{"formula": "bare (100)-oriented copper surface", "case": "ordered monolayer of the carboxylic acid C7H6O2 (R-COOH → RCOO* + ½ H2, R = phenyl), 4.51 molecules per nm², 2 per cell", "xc": "optB88-vdW on rev-vdW-DF2 geometries", "remark": "this kind of calculation missed its lab check; such changes were mostly too negative; noisy by about 0.05 eV", "WF shift vs. uncoated substrate [eV]": -1.35}